DFT results

Si2Cl6 adsorbed on bare θ-TaN(0001), ending in Ta, coverage 1.12 per nm², intact
functional: rev-vdW-DF2
remark: the same calculation in r2SCAN+rVV10 missed its lab check; the surface is metastable, as it has a lower form; at best metastable, as a reacted form is lower in r2SCAN+rVV10
energy of adsorption, negative when adsorption is favorable: -0.69 eV

reaction HCl* → Cl* + H* on Si-terminated PtSi(011) (axes b < a < c) precovered with 7.6 Pt per nm², A = 1.58 nm²
functional: r²SCAN+rVV10//rev-vdW-DF2
remark: the same calculation in rev-vdW-DF2 missed its lab check on clean surfaces' barriers; the surface itself rearranges; the layer rearranges into a lower form than its reference; the layer has a lower arrangement that the search missed; the saddle has no imaginary mode on a rigid slab
reverse activation energy relative to the separately adsorbed products: 1.73 eV

SiO2 glass with six Si atoms per OH group (represented by Si36O75H6), reaction Si-OH + H2S → Si-SH + H2O of one molecule with one Si-OH bond, cleavage of one 1.61 Å bond chosen for a low-lying transition state, between an attacked Si bonded to 4 O and a leaving O bonded to 1 H and 1 Si with a bond angle of 119°
functional: rev-vdW-DF2 on r²SCAN+rVV10 geometries
remark: barely checked against measurements; the glass is a bond-switching model; probably about 0.2 eV too low, to judge by coupled cluster on molecules; the highest of 2 saddles
saddle-point energy (isolated molecule + pristine glass taken as zero): 1.17 eV
reaction barrier measured from the molecule's most stable state beside the bond: 1.64 eV

elementary step cyclo[C(CH3)CH(O)CHCHCH]* → (MeCp)* + O* on (100)-oriented Ir
functional: harmonic transition-state theory on RPBE//rev-vdW-DF2
log10 kf(200 °C) in s⁻¹: 6.8
log10 kf(300 °C) in s⁻¹: 8.0
log10 kf(400 °C) in s⁻¹: 8.8
log10 of the reverse rate coefficient in s⁻¹ per surface site at 300 °C, for unit coverages of the reacting species: -0.5

h-BN in P63/mmc, C on N's site next to a vacancy of N, at the measured lattice, charge +1, spin 1/2, about Cs symmetry, nucleus: N with 3 B at 1.44 to 1.45 Å, 2.58 Å from the atom with the most spin
functional: HSE
¹⁴N isotropic hyperfine coupling constant: 0.71 MHz
¹⁴N anisotropic hyperfine constant b (A∥ = a + 2b): 1.31 MHz
¹⁴N nuclear quadrupole coupling constant: -0.20 MHz
asymmetry parameter η: 0.40
local spin population from Voronoi analysis: 0.025 electrons
s-projected spin magnetization within the atom's PAW sphere: 0.001 electrons

Sb2 cluster on Cu(100), energetically best arrangement flat on the substrate
functional: r²SCAN+rVV10
minimum Sb–Sb distance within the cluster: 2.92 Å
nearest-neighbor distance to a surface Cu atom: 2.55 Å
net atomic charge summed over the cluster, Bader method: 0.05 e
cluster-projected net spin moment, Hirshfeld scheme: 0.0 μ_B
E_adh, frozen free-cluster reference (positive = bound): 5.65 eV

oxygen vacancy (V_O) close to the interface of indium-terminated InP(001) with HfO2, 1.2 Å into the amorphous HfO2 from interface 1, the upper cation-terminated (001) face of InP against HfO2, at a site bonded to 2 Hf + 1 In, Fermi level at the VBM of InP, against O2 molecules
functional: HSE
remark: one site in one model; a nearby site is lower; a lower state of another sort isn't counted; a lower structure may be missing; not checked against measurements
defect formation energy in charge state +2: 2.21 eV

cubic yttria, In hopping between interstitial positions, path: the lowest for long-range travel, charge +3
functional: GGA-PBEsol
remark: not checked against measurements
activation barrier for hopping: 1.39 eV
ΔVm (> 0 if the migration barrier rises under compression): 5.8 Å3
lowest slope of migration energy vs. tensile biaxial strain in the (001) plane among hop orientations: -232 meV/%
highest slope of migration energy vs. tensile biaxial strain in the (001) plane among hop orientations: 60 meV/%
lower limit over orientations of the slope of hopping barrier versus tensile strain, uniaxial loading along [110]: -180 meV/%
upper limit over orientations of the slope of hopping barrier versus tensile strain, uniaxial loading along [110]: 68 meV/%

HfZrO4 in Pc, Sr on Hf's site next to a vacancy of O, polar orthorhombic phase, Hf and Zr in alternate (001) planes, charge -1, spin 1/2, on the O site with 2 Hf and 1 Zr at a mean 2.11 Å, about C1 symmetry, nucleus: Hf with 6 O at 2.03 to 2.22 Å, 3.59 Å from the atom with the most spin
functional: HSE
remark: the isotropic part lacks core polarization
isotropic hyperfine coupling constant of ¹⁷⁷Hf: 69.0 MHz
¹⁷⁷Hf anisotropic hyperfine parameter b (A∥ = a + 2b): 9.08 MHz

zircon-type ZrSiO4, vacancy–vacancy complex (V_O–V_O), charge -1, spin 1/2, about C2 symmetry, nucleus: Zr with 6 O at 2.23 to 2.32 Å, with the most spin
functional: DD-PBE0 on HSE06 geometries
remark: hardly checked against measurements for such a metal; this charge is never the stable one; the orbital term is left out, and may be large; the isotropic part lacks core polarization
Zr-91 spin-dipolar hyperfine constant A_dip (A∥ = A_iso + 2A_dip): 23.4 MHz

amorphous GaZnO_x (Ga/Zn = 1/5), O atom (neighbours Ga at 1.83 Å (which has 4 O), Zn at 1.93 Å (4 O), Zn at 1.94 Å (4 O)), pristine, quenched model 2, 1 eV broadening, energies calibrated against the measured ZnO peak
functional: LAK with a full core hole on r²SCAN geometries
remark: not checked against measurements; a learned potential made the glass
O K-edge absorption cross section at the 1st of 3 peaks: 1.03 Mb
oxygen K-edge photoabsorption cross section at peak 2 of 3: 0.51 Mb
O K-edge absorption cross section at the 3rd of 3 peaks: 0.52 Mb

SiH3N(CH3)2* scission to SiH2N(CH3)2* + H* over Ni-terminated δ-phase Ni2Si (100) (lattice axes b < a < c) carrying 2.9 preadsorbed CH2CHCH2 per nm², A = 1.05 nm²
functional: rev-vdW-DF2
remark: the layer rearranges into a higher form than its reference, and a lower one may exist
transition-state Si–H bond length for the bond being broken: 2.18 Å
magnitude of the imaginary vibrational wavenumber at the saddle point, slab kept rigid: 129 1/cm
net Bader charge of the adsorbate at the transition state: -0.09 e
ZPE correction to the forward barrier: -0.05 eV

Zn_Si near the a-SiO2/a-InGaZnO4 interface, 1.0 Å from interface 1 in a-SiO2, coordinated by 4 O
functional: HSE
remark: one site in one model; includes a wider rearrangement of the stack; involves a charge at which the stack's own anions bond to each other; not converged with the cell's size; this method missed its lab check
+2/+1 CTL referenced to the VBM of amorphous InGaZnO4: 1.09 eV
thermodynamic transition level (+2/+1), energy below the conduction band minimum of amorphous InGaZnO4: 1.53 eV
+2/+1 CTL referenced to the VBM of amorphous SiO2: 1.54 eV
thermodynamic transition level (+2/+1), energy below the conduction band minimum of amorphous SiO2: 5.93 eV
+1/-2 CTL referenced to the VBM of amorphous InGaZnO4: 1.60 eV
thermodynamic transition level (+1/-2), energy below the conduction band minimum of amorphous InGaZnO4: 1.02 eV

the gas-phase reaction CuCp(CNMe) → CuCp + CNMe, CNMe: methyl isocyanide
functional: a collision-limit estimate on PBE0-D3(BJ)
remark: not checked against measurements
common logarithm of an upper bound on the high-pressure-limit rate constant in s⁻¹ at 200 °C: -6.8
common logarithm of an upper bound on the high-pressure-limit rate constant in s⁻¹ at 300 °C: -2.5
common logarithm of an upper bound on the high-pressure-limit rate constant in s⁻¹ at 400 °C: 0.5

InGaZnO4 (amorphous, quench rate = 3 K/ps), In atom (bonded to 6 O; 3.48 Å from the defect) at an O vacancy with one H 3.6 Å away (charge -1; as H on metal; the missing O was bonded to 2 In and 1 Zn; the metals nearest to the vacant site are Zn at 1.4 Å, Ga at 1.5 Å, In at 2.4 Å, Zn at 2.9 Å and Zn at 3.5 Å)
functional: r²SCAN
remark: not checked against measurements; a learned potential made the glass; metals trap two of the electrons, and in HSE06 such forms are almost never as stable as charge +1; without the cell's charged background, about 0.2 eV higher per unit of positive charge; with the core hole its sign may differ
initial-state indium 1s core-electron binding energy minus its mean value in the film without defects: -0.20 eV
In 1s BE shift (initial state only, same atom, defective minus pristine): -0.08 eV

amorphous In-Ga-Zn oxide (In:Ga:Zn = 10:1:1), O atom (neighbours In at 2.11 Å (which has 5 O), In at 2.15 Å (6 O), In at 2.23 Å (4 O), In at 2.38 Å (6 O); 1.89 Å from the defect) at an O vacancy (charge 0; the missing O was bonded to 3 In; nearest metals In at 2.1 Å, In at 2.2 Å, In at 2.8 Å, In at 3.6 Å and In at 3.6 Å)
functional: LAK on r²SCAN geometries
remark: such values missed their lab check; a learned potential made the glass; it may ionize in a larger cell; includes a lasting rearrangement of the glass
¹⁷O quadrupolar coupling constant C_Q: 2.27 MHz
electric field gradient asymmetry parameter: 0.78

initially bare TiN(100), with N replaced by 2 O at 5.6 per nm², recoil ejection of TiO from the surface, kick along the outward normal to the group TiO as a whole with ligands that it shared with its neighbours, which has 1 Ti-N, 3 Ti-O and 1 O-Ti bonds to the surface and whose Ti is outermost, 0.71 nm² cell at 0 K
functional: r²SCAN
Ti–N distance (bond to the surface, before recoil): 1.98 Å
pre-kick mean Ti-O bond length to the surface: 1.94 Å
O–Ti distance (bond to the surface, before recoil): 1.82 Å
Ti-O bond length within the group before the kick: 1.88 Å
total QTAIM charge of the group prior to recoil: 1.07 e
Bader charge on the kicked Ti atom before the kick: 2.13 e

bare monoclinic HfO2(-111), reaction TiCl3* → TiCl2* + Cl* (further dissociation; following TiCl4 → TiCl3* + Cl*; the grafted Ti is bonded to two O of the surface), surface supercell of 1.31 nm²
functional: transition-state theory on ωB97M-V//r²SCAN+rVV10
remark: not checked against measurements
decadic logarithm of the kinetic constant for passing over the barrier, k in s⁻¹, at 100 °C: 11.3
decadic logarithm of the kinetic constant for passing over the barrier, k in s⁻¹, at 200 °C: 11.5
decadic logarithm of the kinetic constant for passing over the barrier, k in s⁻¹, at 300 °C: 11.7
decadic logarithm of the kinetic constant for passing over the barrier, k in s⁻¹, at 400 °C: 11.8

4H-SiC in P63mc, Ti on Si's site next to a vacancy of C, 4H polytype, charge +2, on the C site with 4 Si at 1.88 to 1.90 Å and the Si site with 4 C at 1.88 to 1.89 Å, atom: C with 3 Si at 1.88 Å and 1 Ti at 2.00 Å, 2.0 Å from the defect
functional: r²SCAN ΔSCF
remark: such values missed their lab check
C 1s BE shift referenced to the same crystallographic site in the pristine host: 0.43 eV
C 1s XPS chemical shift vs. the mean of all carbon sites in the defect-free crystal: 0.41 eV
initial-state term of ΔEB(C 1s) (defective minus perfect crystal, same site): 0.69 eV
screening contribution to the C 1s binding-energy shift with respect to the corresponding site in the pristine crystal: -0.26 eV

reaction Cu(P(CH3)3)(Cp)* → Cu(P(CH3)3)* + (Cp)* on Al-terminated θ-CuAl2(001) precovered with 6.6 CH3 per nm², A = 1.83 nm²
functional: r²SCAN+rVV10//rev-vdW-DF2
remark: the same calculation in rev-vdW-DF2 missed its lab check on clean surfaces' barriers; the saddle has no imaginary mode on a rigid slab; the surface itself rearranges; the layer rearranges into a higher form than its reference, and a lower one may exist
transition-state energy referenced to the vapor-phase reactant: -0.35 eV

the reaction SiHCl3* → SiCl3* + H* on Si-terminated tetragonal WSi2(112) precovered with 9.6 CO per nm², 1.24 nm² cell
functional: r²SCAN+rVV10//rev-vdW-DF2
remark: the same calculation in rev-vdW-DF2 missed its lab check on clean surfaces' barriers; the layer has a lower arrangement that the search missed; the barrier may be far too high, as the path may not begin at the reactant's lowest pose; the saddle has no imaginary mode on a rigid slab; a structure isn't fully relaxed; the surface itself rearranges; counts from the reactant's rearranged layer; the top may be too high, as its layer is in a higher form than the reactant's; the search may have missed a lower arrangement of the layer; may include a further rebuilding of the surface; the layer is metastable; the saddle is mainly another motion than the bond's breaking
transition-state energy referenced to the vapor-phase reactant: 1.20 eV
difference in gas-referenced transition-state energy between the covered and clean surfaces (covered − clean): 1.09 eV

NbN in P-6m2, dissolved Li, rich limits set by the pure elements or spontaneous vacancies, ignoring other compounds
functional: r²SCAN
remark: not checked against measurements
equilibrium activation energy for diffusion by the interstitial mechanism, relative to its most stable site (Nb-rich limit): 5.29 eV
equilibrium activation energy for diffusion by the interstitial mechanism, relative to its most stable site (N-rich limit): 7.95 eV

hydroxylated m-ZrO2(-111) at a bridging OH coverage of 4.5 nm⁻², C atom (bonded to 3 H and C; C-C 1.53 Å; one of 2 alike) of intact adsorbed GaEt3, adsorbed at a surface density of 0.75 × 10¹⁴ per cm²
functional: r²SCAN ΔSCF on r²SCAN+rVV10 geometries
remark: its lab check passed, but had no case like this; a bond of the surface opens
C 1s core ionization energy (relative to the vacuum level of the surface with no adsorbate, calibrated using one experimental peak): 289.04 eV

oxidation of the Si-Si bond in the silicon cluster model Si(SiH3)(OH)2-SiH3 by H2O2 in aqueous solution, single-step oxidation, etchant concentration 1 mol L⁻¹, no added explicit H2O
functional: ωB97M-V/C-PCM//B3LYP-D4
remark: this method missed its lab check; the change with temperature is unreliable; probably too high, as this functional overestimates saddles with a long O-O bond
base-10 logarithm of the per-bond Eyring rate in s⁻¹ at 80 °C and an etchant concentration of 1 mol L⁻¹: -8.4

orthorhombic titanium disilicide in Cmcm, orthorhombic, C49 structure, axes a < c < b, uniaxial tension along [001], other stresses relaxed
functional: r²SCAN
dilatation at 1% applied strain in tension: 0.5 %
dilatation at 2.5% applied strain in tension: 1.3 %
dilatation at 5% applied strain in tension: 2.6 %
dilatation at 7.5% applied strain in tension: 4.1 %
dilatation at 10% applied strain in tension: 5.3 %
dilatation at 12.5% applied strain in tension: 6.7 %

added oxygen atom in amorphous Ni50Zr50, avg. across cells
functional: r²SCAN
remark: not checked against measurements; a site's energy may be too low, if the glass itself settled; a most stable site has a host atom moved to another place, and a lower one may have been missed; a learned potential made the glass
zero-point correction to the solution energy at the most stable site (from triplet O2 gas): 0.02 eV
ZPE contribution to the diffusion activation energy: -0.02 eV

gas-phase ligand exchange Cu(dmap)2 + SiH(CH3)3 → CuH(dmap) + Si(CH3)3(OCH(CH2N(CH3)2)(CH3)), dmap: 1-dimethylamino-2-propoxide
functional: PW6B95-D3(BJ)//ωB97X-D3(BJ)
remark: not checked against measurements; the saddle lies below the separated products
activation enthalpy at 298 K relative to the separated reactants on the doublet surface: 37.2 kJ mol⁻¹

single layer SiGeS2 of SnS type (upper: Si and S, lower: Ge and S), in a form with the cell's two metals shifted opposite ways, on the polar form's lattice
functional: r²SCAN+rVV10
remark: not checked against measurements; the gap closes away from the polar form, so it's sensitive to the k-mesh
relative energy (polar phase set to zero): 321.44 meV per 4-atom cell

silicon-I, Au on a lattice site paired with vanadium at an interstitial site, net magnetization 1 μB (q = +1), 2 μB (q = 0)
functional: HISS
remark: may be a broken-symmetry spin state; this method missed its lab check
E(1+/0) - E_VBM: 0.43 eV
donor ionization energy (1+/0): 1.00 eV

shorted MIM capacitor with a wurtzite AlN(0001) dielectric and Al(111) electrodes, 8 cation planes thick, fcc Al strained to fit the film, abrupt single-domain model, polarized from bottom to top, with one N vacancy in the layer of cation plane 7 from the bottom, one per 58 Å², neutral cell
functional: r²SCAN+rVV10
remark: not checked against measurements; an electrode reconstructed
vacancy formation energy E_f (N2 reference at 0 K, no correction): 5.61 eV
number of electrons accepted from the defect by the atoms of the bottom electrode itself, from Bader charge analysis: 0.11
Bader electron transfer from the defect to the top electrode atoms: -0.25

splitting of surface-bound HCOOH into surface-bound COOH and one hydrogen adatom on ruthenium (0001) precovered with methylcyclopentadienyl at an areal density of 1.9 nm⁻², A = 1.59 nm²
functional: optB88-vdW//rev-vdW-DF2
remark: the same calculation in rev-vdW-DF2 missed its lab check on clean surfaces' barriers
activation energy from the adsorbed reactant: 0.33 eV
reverse activation energy relative to the separately adsorbed products: 1.19 eV

loss of one O atom from adsorbed HCHO to the Mo(110) surface, leaving CH2* and O*, at a CO precoverage of 12.5 per nm², A = 1.12 nm²
functional: harmonic transition-state theory on rev-vdW-DF2
remark: this method missed its lab check on clean surfaces' barriers; any barrier to entering the layer is left out
log10 of the probability of reaction per impinging gas molecule at 300 °C, provided the layer does not block it: -3.9